First-principles data

Crystal	System	Method	Remark	C_Q (e²qQ/h) of ⁷¹Ga [MHz]
amorphous In-Ga oxide (In:Ga = 1:5)	Ga atom (bonded to 5 O at 1.88 to 2.30 Å), defect-free, quenched sample 4	r2SCAN with semicore states	such values missed their lab check; a learned potential made the glass	-24.0